We ran ωB97M-V/SMD//B3LYP-D4 on the first intermediate in the aqueous cleavage of the Si-Si bond of SiH(OH)-SiH2 in the ring SiH(OH)(SiH2)4 (a cluster model of amorphous silicon) by HF (3 further explicit waters, etchant at 1 mol/L, associative path; at this point: adduct) and found that its Si-Si Wiberg bond order (bond to the leaving group) is 0.93, its intrinsic atomic orbital charge on the central Si is 0.85 e, its intrinsic atomic orbital charge on the leaving Si is 0.17 e and its Si-F Wiberg bond order (new bond) is 0.36.
When the fourth intermediate in the aqueous cleavage of the Si-Si bond of Si(NH2)3-SiH3 (a cluster model of silicon-rich nitride) by HF (3 further explicit waters, etchant at 1 mol/L, associative path; at this point: adduct) is calculated with ωB97M-V/SMD//B3LYP-D4, the Si-Si Wiberg bond order (bond to the leaving group) is 0.81, the intrinsic atomic orbital charge on the central Si is 1.48 e and the intrinsic atomic orbital charge on the leaving Si is 0.20 e.
When the first intermediate in the aqueous cleavage of the Si-Si bond of Si(SiH3)(CH3)(OH)-SiH3 (a cluster model of silicon with carbon) by HF2⁻ (3 further explicit waters, etchant at 1 mol/L, associative path; at this point: adduct) is calculated with ωB97M-V/SMD//B3LYP-D4, the Si-Si Wiberg bond order (bond to the leaving group) is 0.94, the intrinsic atomic orbital charge on the central Si is 0.95 e, the intrinsic atomic orbital charge on the leaving Si is 0.33 e and the Si-F Wiberg bond order (new bond) is 0.39.
We ran ωB97M-V/SMD//B3LYP-D4 on the transition state in the aqueous oxidation of the Si-Si bond of SiH-Si at a corner of a ten-atom cage cut from silicon and capped with H, as on a (111) face (a cluster model of silicon) by H2O2 (3 further explicit waters, etchant at 1 mol/L, one-step oxidation; at this point: 2 Si-O bonds form, Si-Si breaks and O-O breaks) and found that its Si-Si Wiberg bond order (bond to the leaving group) is 0.80, its intrinsic atomic orbital charge on the central Si is 0.01 e, its intrinsic atomic orbital charge on the leaving Si is 0.47 e and its Si-O Wiberg bond order (forming bond) is 0.11.
We ran ωB97M-V/SMD//B3LYP-D4 on aqueous SiH-Si under the dimer of a nine-atom cage cut from Si(100) and capped with H (before any attack on the bond shown by the dash) and found that its Si-Si Wiberg bond order (bond to the leaving group) is 0.99, its intrinsic atomic orbital charge on the central Si is 0.04 e, its intrinsic atomic orbital charge on the leaving Si is 0.24 e, its HOMO energy is -8.945 eV and its LUMO energy (may be a diffuse state) is 0.280 eV.
When the second transition state in the aqueous cleavage of the Si-Si bond of SiH2(OH)-Si(SiH3)(GeH3)2 (a cluster model of SiGe) by HF2⁻ (3 further explicit waters, etchant at 1 mol/L, associative path; at this point: Si-Si breaks) is calculated with ωB97M-V/SMD//B3LYP-D4, the Si-Si Wiberg bond order (bond to the leaving group) is 0.56, the intrinsic atomic orbital charge on the central Si is 1.20 e and the intrinsic atomic orbital charge on the leaving Si is -0.27 e.
When the first transition state in the aqueous cleavage of the Si-Si bond of SiH2(OH)-SiH2SiH3 (a cluster model of silicon) by HF2⁻ (3 further explicit waters, etchant at 1 mol/L, associative path; at this point: Si-F forms) is calculated with ωB97M-V/SMD//B3LYP-D4, the Si-Si Wiberg bond order (bond to the leaving group) is 0.94, the intrinsic atomic orbital charge on the central Si is 0.90 e, the intrinsic atomic orbital charge on the leaving Si is 0.16 e and the Si-F Wiberg bond order (forming bond) is 0.16.
When the first intermediate in the aqueous cleavage of the Si-Si bond of SiH(OSiH3)(SiH3)-SiH3 (a cluster model of silicon's native oxide) by water (3 further explicit waters, in pure water, associative path; at this point: adduct) is calculated with ωB97M-V/SMD//B3LYP-D4, the Si-Si Wiberg bond order (bond to the leaving group) is 0.94, the intrinsic atomic orbital charge on the central Si is 0.76 e and the intrinsic atomic orbital charge on the leaving Si is 0.33 e.
When the transition state in the aqueous cleavage of the Si-Si bond of SiH3-SiH3 (a cluster model of silicon) by acid hydrolysis with H3O⁺ (3 further explicit waters, etchant at 1 mol/L, direct path with no adduct; at this point: Si-O forms, Si-Si breaks and 2 H transfers) is calculated with ωB97M-V/SMD//B3LYP-D4, the Si-Si Wiberg bond order (bond to the leaving group) is 0.35, the intrinsic atomic orbital charge on the central Si is 0.83 e, the intrinsic atomic orbital charge on the leaving Si is 0.07 e and the Si-O Wiberg bond order (forming bond) is 0.46.
We ran ωB97M-V/SMD//B3LYP-D4 on the transition state in the aqueous oxidation of the Si-Si bond of Si(SiH3)2(OH)-SiH3 (a cluster model of silicon) by H2O2 with H3O⁺ (3 further explicit waters, etchant at 1 mol/L, its parts already together, one-step oxidation; at this point: 2 Si-O bonds form, Si-Si breaks, O-O breaks and 3 H transfers) and found that its Si-Si Wiberg bond order (bond to the leaving group) is 0.76, its intrinsic atomic orbital charge on the central Si is 0.57 e, its intrinsic atomic orbital charge on the leaving Si is 0.43 e and its Si-O Wiberg bond order (forming bond) is 0.20.
We ran ωB97M-V/SMD//B3LYP-D4 on the transition state in the aqueous oxidation of the Si-Si bond of SiH3-SiH3 (a cluster model of silicon) by H2O2 with H3O⁺ (3 further explicit waters, etchant at 1 mol/L, its parts already together, one-step oxidation; at this point: 2 Si-O bonds form, Si-Si breaks, O-O breaks and 3 H transfers) and found that its Si-Si Wiberg bond order (bond to the leaving group) is 0.77, its intrinsic atomic orbital charge on the central Si is 0.53 e, its intrinsic atomic orbital charge on the leaving Si is 0.44 e and its Si-O Wiberg bond order (forming bond) is 0.28.
We ran ωB97M-V/SMD//B3LYP-D4 on the first transition state in the aqueous cleavage of the Si-Si bond of Si(SiH3)(OH)2-SiH3 (a cluster model of silicon) by F⁻ (3 further explicit waters, etchant at 1 mol/L, associative path; at this point: Si-F forms) and found that its Si-Si Wiberg bond order (bond to the leaving group) is 0.94, its intrinsic atomic orbital charge on the central Si is 1.09 e, its intrinsic atomic orbital charge on the leaving Si is 0.35 e and its Si-F Wiberg bond order (forming bond) is 0.15.